{"formula": "Al8PAs5Sb2", "sg": "Cm", "case": "neutral V_{Sb} (site 1 of 2), calculated in a cell of 48 atoms", "xc": "HSE06", "average outward breathing displacement of the defect's nearest neighbours [Å]": -0.372, "maximum displacement of a host atom from its unrelaxed position [Å]": 0.537}
{"formula": "Ti3GeN", "sg": "Cmcm", "case": "neutral N vacancy, 30-atom cell", "xc": "r²SCAN", "average outward breathing displacement of the defect's nearest neighbours [Å]": 0.046, "maximum displacement of a host atom from its unrelaxed position [Å]": 0.128}
{"formula": "Sc4AsSb2Bi", "sg": "P2/m", "case": "neutral Bi-on-Sc antisite (next to 1 As, 2 Bi and 3 Sb), 32-atom cell", "xc": "r²SCAN", "average outward breathing displacement of the defect's nearest neighbours [Å]": 0.105, "maximum displacement of a host atom from its unrelaxed position [Å]": 0.115}
{"formula": "Cd5HgS3Se3", "sg": "P3m1", "case": "neutral Se vacancy (next to 1 Cd and 3 Hg), 48-atom cell", "xc": "HSE06", "average outward breathing displacement of the defect's nearest neighbours [Å]": -0.293, "maximum displacement of a host atom from its unrelaxed position [Å]": 0.591}
{"formula": "ordered K0.8Na0.2At", "sg": "R-3m", "case": "neutral V_{K} (site 2 of 2), calculated in a cell of 30 atoms", "xc": "r²SCAN", "average outward breathing displacement of the defect's nearest neighbours [Å]": 0.041, "maximum displacement of a host atom from its unrelaxed position [Å]": 0.115}
{"formula": "Pt4Ni3", "sg": "R3", "case": "neutral V_{Pt} (site 1 of 2), calculated in a cell of 28 atoms", "xc": "PBEsol", "average outward breathing displacement of the defect's nearest neighbours [Å]": -0.052, "maximum displacement of a host atom from its unrelaxed position [Å]": 0.079}
{"formula": "CaMgLaAg", "sg": "P4mm", "case": "neutral V_{Ca}, calculated in a cell of 32 atoms", "xc": "PBEsol", "average outward breathing displacement of the defect's nearest neighbours [Å]": -0.122, "maximum displacement of a host atom from its unrelaxed position [Å]": 1.319}
{"formula": "HgZn6S5Se2", "sg": "R3m", "case": "neutral V_{S} (site 1 of 5), calculated in a cell of 42 atoms", "xc": "r²SCAN", "average outward breathing displacement of the defect's nearest neighbours [Å]": -0.224, "maximum displacement of a host atom from its unrelaxed position [Å]": 0.688}
{"formula": "Ta2Si", "sg": "Pnma", "case": "neutral Si_{Ta} (9-fold site), calculated in a cell of 24 atoms", "xc": "r²SCAN", "average outward breathing displacement of the defect's nearest neighbours [Å]": -0.012, "maximum displacement of a host atom from its unrelaxed position [Å]": 0.177}
{"formula": "KAgO2", "sg": "Pmmm", "case": "neutral K vacancy, 32-atom cell", "xc": "r²SCAN", "average outward breathing displacement of the defect's nearest neighbours [Å]": -0.033, "maximum displacement of a host atom from its unrelaxed position [Å]": 0.472}
{"formula": "Cr6AlP", "sg": "Pm-3", "case": "neutral Cr_{Al}, calculated in a cell of 32 atoms", "xc": "r²SCAN", "average outward breathing displacement of the defect's nearest neighbours [Å]": -0.020, "maximum displacement of a host atom from its unrelaxed position [Å]": 0.021}
{"formula": "Sc3GaAl2N6", "sg": "Pm", "case": "neutral V_{Sc} (site 1 of 3), calculated in a cell of 24 atoms", "xc": "r²SCAN", "average outward breathing displacement of the defect's nearest neighbours [Å]": 0.073, "maximum displacement of a host atom from its unrelaxed position [Å]": 0.146}